DFT results

r²SCAN+rVV10 run on pyridine adsorbed on α-cristobalite SiO2(101) with 2.4 OSiMe3 and 2.4 OH per nm², adsorbed as the whole molecule, 0.61 per square nanometre (remark: one of several forms of this termination) finished: surface deformation energy = 0.26 eV, E(adsorbate in adsorbed geometry) − E(relaxed free adsorbate) = 0.01 eV, adsorbate-slab interaction energy, excluding deformation energies = -1.06 eV, nonlocal vdW term of the adsorption energy = -0.36 eV